Computed values

## rhombohedral Sb2Te3, As_i center
r²SCAN+rVV10 with HSE06 band edges results
remark: a lower state may be missing; a charge may not be stable; a further charge may be stable; this method missed its lab check
upper limit of the stable charge-state range: 3 e

## InAl3As4 (space group #215), Ni_Al center, ordered alloy
DD-RSH-CAM results
remark: this method missed its lab check
upper limit of the stable charge-state range: 0.00 e
lowest charge state that is stable: -1 e

## α-As2Se3, Ni_i center
HSE results
remark: a lower state may be missing; a further charge may be stable; this method missed its lab check
upper limit of the stable charge-state range: 2 e

## α-quartz GeO2 (space group #152), Pt_Ge center
HSE results
remark: a charge may not be stable; the carriers may be the host's own
upper limit of the stable charge-state range: 4 e

## rock-salt PbSe (space group #225), O_i center
DD-RSH-CAM results
remark: a further charge may be stable; a lower state may be missing; this method missed its lab check
upper limit of the stable charge-state range: 0.00 e
lowest charge state that is stable: -2 e

## ferroelectric LiTaO3 (space group R3c), interstitial Co
r²SCAN with HSE06 band edges results
remark: a lower state may be missing; a further charge may be stable
upper limit of the stable charge-state range: 4 e
lowest charge state that is stable: 0.00 e

## ordered GeSe0.75S0.25 (space group P-1), Gd incorporated on the Ge sublattice, an ordered alloy, on the 2i site with 1 S + 2 Se neighbours at a mean 2.53 Å
DD-RSH-CAM results
remark: a further charge may be stable; this method missed its lab check
upper limit of the stable charge-state range: 1 e
lowest charge state that is stable: 0.00 e

## Bi3SbTe6 (space group #166), H_Te center, chemically ordered alloy, 6c position with a first shell of 3 Bi at a mean radius of 3.07 Å
r²SCAN+rVV10 with HSE06 band edges results
remark: a charge may not be stable; a further charge may be stable; this method missed its lab check
upper limit of the stable charge-state range: 1 e
lowest charge state that is stable: -3 e

## MgZn3Se4 (space group #215), Ti_Mg center, ordered alloy
HSE results
remark: this method missed its lab check
upper limit of the stable charge-state range: 2 e
lowest charge state that is stable: 0.00 e

## rutile MgF2, Br_F center
HSE results
remark: the carriers may be the host's own; a charge may not be stable
upper limit of the stable charge-state range: 4 e

## InAl3P4 (space group #215), Au_i center, ordered alloy
DD-RSH-CAM results
remark: a lower state may be missing; this method missed its lab check
upper limit of the stable charge-state range: 1 e
lowest charge state that is stable: -1 e

## GaAl7N8 (space group #8), Au_Al center, atomically ordered alloy, substitution at the 2a Wyckoff site, 4 neighbouring N atoms, average site–N distance 1.90 Å
HSE results
upper limit of the stable charge-state range: 1 e
lowest charge state that is stable: -2 e